Simulation summary

aniline adsorbed on bare WC(0001), ending in W, coverage 1.14 per nm², intact by r²SCAN+rVV10 -> shortest adsorbate–surface C–W distance 2.21 angstrom, shortest adsorbate–surface N–W distance 2.29 angstrom, largest C-C bond length change upon adsorption 0.064 angstrom, largest Δr(C–N) upon adsorption 0.044 angstrom, largest Δr(C–H) upon adsorption 0.010 angstrom
MgCp2 adsorbed on W(110), with half a layer of O in threefold hollows (2×1), undissociated, 0.88 molecules/nm² by rev-vdW-DF2 (remark: partly dissociated, with a bond stretched by over 18%) -> shortest adsorbate–surface C–W distance 2.39 angstrom